DFT results

Formula, Space group, Functional, Remark, Bulk over shear modulus, Longitudinal sound speed [km/s], Transverse sound speed [km/s], Mean sound speed [km/s], Debye temperature [K], Minimum lattice thermal conductivity [W/(m K)]
BaPdAg2In, No. 44, r2SCAN, "metallic, and in good metals electrons carry most of the heat", 4.19, 3.08, 1.31, 1.48, 151, 0.37